[ωB97M-V without VV10//ωB97X-D3(BJ)] gaseous TiF4(OMe2), name: (dimethyl ether)tetrafluorotitanium: permanent electric dipole moment = 4.89 D
[ωB97M-V without VV10//ωB97X-D3(BJ)] gaseous GeCl3(NCO), name: trichloro(isocyanato)germane: permanent electric dipole moment = 0.68 D